DFT results

ordered In0.75Al0.25As [P-43m], Ti_Al defect, chemically ordered alloy
functional: G₀W₀@r²SCAN + r²SCAN+rVV10 relaxation energies
remark: spin-orbit coupling matters here, and is left out; less sure for a partly filled d or f shell; not converged with the cell's size; not checked against measurements
ε(+1/0) − E_v: 1.00 eV

zinc-blende InP [F-43m], Pt on In's site, charge -1, no free-carrier scattering, 1e20 defects/cm³
functional: HSE06 (partly with r²SCAN force constants) + T-matrix and Boltzmann transport
remark: the same calculation in r2SCAN missed its lab check on dopants that give free carriers; the defect's scattering is probably a little low; rough, as its electronic state depends on the k-points; the force constants are rough
κ_L (300 K, defect IFC perturbation only): 23.7 W/(m·K)

Ru/a-HfO2/Ru junction with (0001)-oriented electrodes, Hf atom (bonded to 6 O at 2.01 to 2.36 Å and 1 Ru at 2.86 Å; 2.7 Å into the amorphous HfO2 from the electrode's outer plane) in a stack
functional: r²SCAN ΔSCF
remark: atoms' shifts narrowly missed their lab check; one small model of the interface; the stack has a lower, rebuilt form; the shift's zero is unsure by a few tenths of an eV; the frozen core made Hf's shifts 21% too large in test molecules
hafnium 4f binding energy minus its average over the amorphous HfO2 region 3 to 5.5 Å away from the metal: -0.40 eV

thermal ALD of Mo on Mo(110) from MoO2(acac)2, then CH3CH2OH, doses: 10 Pa for 2 s then 100 Pa for 10 s, with 5 s purges, acac: acetylacetonate
functional: a mean-field microkinetic model on rev-vdW-DF2 (worse than guessing on published processes)
remark: this model missed its lab check; the model has no sink for the precursor's carbon, so any that stays limits growth; no growth of Mo, with solid C favoured; that may be false, as this functional puts deposition too far uphill
net GPC (Mo, 100 °C): 0.00 atoms/nm²
net GPC (Mo, 200 °C): 0.00 atoms/nm²
net GPC (Mo, 300 °C): 0.00 atoms/nm²
net GPC (Mo, 400 °C): 0.00 atoms/nm²

an isolated pair of neutral Ti and Ni atoms, lowest electronic state found
functional: scalar-relativistic r²SCAN
highest occupied orbital eigenvalue ε_H at 1.1 Å: -3.21 eV
highest occupied orbital eigenvalue ε_H at 1.2 Å: -3.13 eV
highest occupied orbital eigenvalue ε_H at 1.3 Å: -3.43 eV
highest occupied orbital eigenvalue ε_H at 1.4 Å: -3.50 eV
highest occupied orbital eigenvalue ε_H at 1.5 Å: -3.53 eV
highest occupied orbital eigenvalue ε_H at 1.6 Å: -3.55 eV

3C-SiC (F-43m) containing 1.8×10²¹ cm⁻³ of substitutional Sb_C (3.7% of the C sublattice), periodically repeated neutral dopants, lattice constants fixed at the undoped r2SCAN values, no SOC
functional: DFT (r2SCAN)
remark: not checked against measurements
n/N_D: 1

H at the Σ3 (112) symmetric tilt boundary with a [1-10] tilt axis in fcc copper, interstitial solute, N/A = 1.6 nm⁻²
functional: PBEsol + Landauer transport
remark: the same calculation in r2SCAN missed its lab check on pure metals' clean boundaries; may not be converged
segregation-induced change in GB specific resistance: 0.039 fΩ m²
specific resistance (resistance × area): 0.143 fΩ m²
mean electron reflection probability: 13.9 %
areal Landauer conductance: 0.9714 ×10¹⁵ S/m²

SiCl2/(2×2)-O/Ir(111) with a quarter monolayer of fcc-site O, molecularly adsorbed at 0.98 per nm²
functional: r²SCAN+rVV10
remark: not checked against measurements; a bond of the surface opens
adsorption energy, negative when adsorption is favourable: -4.42 eV